Calculated properties

| Crystal | Symmetry | System | Theory | Remark | Result | measured |
|---|---|---|---|---|---|---|
| orthorhombic MgSrGe | Pnma | missing magnesium atom, at the allowed chemical potentials that minimize its formation energy | r²SCAN with HSE06 band edges | - | midgap formation energy 0.91 eV | - |
| monoclinic CdCu₂GeTeSe₃ | Cm | - | r²SCAN+rVV10 with HSE06 band edges | - | p-type pinning level above the valence band edge -0.01 eV; depth of the n-type pinning level below EC 0.22 eV | - |
| bixbyite In₂O₃ | - | zirconium dopant on an indium site adjacent to the fluorine interstitial | PBE0 | - | (+/0) charge transition level above the VBM 1.08 eV | - |
| copper metaborate CuB₂O₄ | - | (110) slab, top layer O, then CuBO, from the bulk band edges | DFT-HSE06 | - | VBM depth below vacuum 8.77 eV | - |
| orthorhombic Bi₅ZnK₆ | Pmmn | (011) slab, top layer K, then KBi and K | r²SCAN+rVV10 | - | direction-averaged surface stress (tensile positive) 0.1 N/m | - |
| InP | - | oxygen dopant on a phosphorus site adjacent to a selenium dopant on a phosphorus site | DFT-HSE06 | the host may rearrange around O_P–Se_P(0) | binding energy of the complex (positive if bound) for EF at the CBM 0.54 eV; binding energy of the complex (positive if bound) for neutral defects 0.54 eV | - |
| 1T-TiSe₂ | P3̄m1 | - | r²SCAN+rVV10 | - | formation energy -1.30 eV per atom | - |
| Gd2WO6 | P212121 | (120) surface, ending in 2 O over O | DFT-r2SCAN | - | occupied surface-state energy relative to the VBM 0.74 eV; direction-averaged surface stress (tensile positive) 1.4 N/m | - |
| diamond cubic Si | Fd-3m | Au on Si's site next to interstitial vanadium (V, which isn't a vacancy) | DFT-HSE06 | shallow levels aren't counted | maximum stable charge 2 e; minimum stable charge -1 e | - |
| cubic SrRuO3 | Pm-3m | (210) surface, ending in half a plane of SrO over RuO2 | DFT-r2SCAN | - | work function φ 3.29 eV | SrRuO3 (perovskite, Pnma): work function 5.2 eV |
| tetragonal MgAs₄ | P4₁2₁2 | oxygen dopant on an arsenic site, site multiplicity 8, Wyckoff letter b, coordinates 0.02, 0.9, 0.13 | r²SCAN with HSE06 band edges | - | emission linewidth at room temperature for electron capture by the 0 charge state 0.24 eV | - |
| rutile GeO2 | P42/mnm | Al on Ge's site next to N on O's site | DFT-r2SCAN | - | lowest calculated energy vs. the NN pair (charge -2, separation 3.35 Å) -0.69 eV; lowest calculated energy vs. the NN pair (charge -2, separation 3.45 Å) -0.68 eV; lowest calculated energy vs. the NN pair (charge -2, separation 3.93 Å) -0.74 eV; lowest calculated energy vs. the NN pair (charge -2, separation 4.33 Å) -0.64 eV; lowest calculated energy vs. the NN pair (charge -2, separation 4.41 Å) -0.74 eV | - |
| monoclinic Ir₂Ca₂Ge | C2/c | (111̄) slab, top layer Ca, then Ge | DFT-r2SCAN | - | surface energy 1.03 J/m^2 | - |
| orthorhombic SnZrS₃ | Pnma | zirconium on the tin site | DFT-HSE06 | - | (2+/+) charge transition level above the VBM 1.05 eV; (2+/+) charge transition level below the CBM 0.47 eV | - |
| orthorhombic CuNd₂KS₄ | Cmcm | (001) slab, top layer S, then Nd, from the bulk band edges | DFT-HSE06 | 4f levels left out | VBM depth below vacuum 5.69 eV | - |
| tetragonal TaTe₄ | P4/ncc | - | r²SCAN+rVV10 | - | distance between the nearest tantalum and tellurium atoms 2.80 angstrom | - |
| chalcostibite CuSbS2 | Pnma | (010) surface, ending in CuSbS2 over CuSbS2, from the bulk band edges | r²SCAN+rVV10 | - | E_vac − E_CBM 4.14 eV | CuSbS2 (Pnma): electron affinity 3.43 eV (XPS) |
| inverse perovskite InTi₃N | - | isolated Te solute atom | DFT-r2SCAN | it replaces In; with a chemical potential of -0.47 eV for the replaced atom | heat of solution ΔH_sol from the pure element 0.58 eV | - |
| Rb2Mo2O5(C2O4)2·2H2O | P21/c | - | r²SCAN+rVV10 | - | formation energy -1.60 eV per atom | - |
| monoclinic Ba₅Ta₂O₁₁ | C2/c | - | DFT-r2SCAN | - | nearest-neighbour spacing d(O–O) 1.49 angstrom; distance between the nearest tantalum and oxygen atoms 1.90 angstrom; distance between the nearest barium and oxygen atoms 2.57 angstrom | - |
| defect chalcopyrite Ga₂ZnSe₄ | - | missing gallium atom, site multiplicity 2, Wyckoff letter b, coordinates 0, 0, 0.5 | DFT-HSE06 | further charges may be stable | (3+/2+) charge transition level above the VBM 0.22 eV; (3+/2+) charge transition level below the CBM 2.29 eV; (2+/+) charge transition level above the VBM 0.51 eV; (2+/+) charge transition level below the CBM 2.01 eV; (+/-) charge transition level above the VBM 1.06 eV; (+/-) charge transition level below the CBM 1.46 eV | - |
| Co2Si-type Sr₂Ge | - | (101) slab, top layer Sr, then Ge, from the bulk band edges | DFT-HSE06 | - | VBM depth below vacuum 2.76 eV | - |
| triclinic K₃Ge(OH)S₃·H₂O | P1̄ | fluorine dopant on an oxygen site, 2i site at (0.4, 0.0, 0.29), in equilibrium with the host's decomposition products | r²SCAN with HSE06 band edges | - | midgap formation energy 1.37 eV | - |
| orthorhombic Pr₆N₃S₄Br | Pnma | (103) slab, top layer Br (out of SBr), then PrS, PrBr, S, S (out of SBr) and S | DFT-r2SCAN | 4f levels left out | direction-averaged surface stress (tensile positive) 0.1 N/m | - |